{"formula": "TaNbO5", "sg": "Pm, monoclinic", "case": "ε = -2.25% along [100], all other strain components zero", "xc": "MACE-MPA-0 (machine-learned potential)", "remark": "doubtful", "energy relative to the unstrained cell [meV/atom]": 6.848, "uniaxial stress, positive in tension [GPa]": -6.909}
{"formula": "ordered Sn0.5Si0.5C", "sg": "P63mc, hexagonal", "case": "uniaxial [0001] strain of -0.5%", "xc": "DFT (PBE)", "energy relative to the unstrained cell [meV/atom]": 0.405, "uniaxial stress, positive in tension [GPa]": -1.924}
{"formula": "1T-HfSe2", "sg": "P-3m1, trigonal", "case": "-3% (0001) biaxial strain", "xc": "DFT-LDA", "energy relative to the unstrained cell [meV/atom]": 19.51, "mean in-plane stress, positive in tension [GPa]": -4.393}
{"formula": "Sn3Ge3Si4", "sg": "Imm2", "case": "+2.4% biaxial strain in the (100) plane", "xc": "DFT (PBE)", "energy relative to the unstrained cell [meV/atom]": 10.71, "mean in-plane stress, positive in tension [GPa]": 2.520}
{"formula": "InN", "case": "+0.75% (0001) biaxial strain", "xc": "GFN1-xTB (tight binding)", "energy relative to the unstrained cell [meV/atom]": 0.814, "mean in-plane stress, positive in tension [GPa]": 0.970}
{"formula": "Hf3TiO8", "sg": "Immm", "case": "+0.75% biaxial strain in the (001) plane", "xc": "PET-OMAD-S (machine-learned potential)", "energy relative to the unstrained cell [meV/atom]": 2.375, "mean in-plane stress, positive in tension [GPa]": 4.222}
{"formula": "PbSnNb2O6", "sg": "P4/mmm, tetragonal", "case": "(100) plane strained biaxially by +2.4%, remaining dimensions unchanged", "xc": "MACE-MPA-0 (machine-learned potential)", "energy relative to the unstrained cell [meV/atom]": 19.35, "mean in-plane stress, positive in tension [GPa]": 8.847}
{"formula": "Zn4SnGeSi2N8", "sg": "P1, triclinic", "case": "-1% (001) biaxial strain", "xc": "DFT (PBE)", "energy relative to the unstrained cell [meV/atom]": 2.479, "mean in-plane stress, positive in tension [GPa]": -3.377}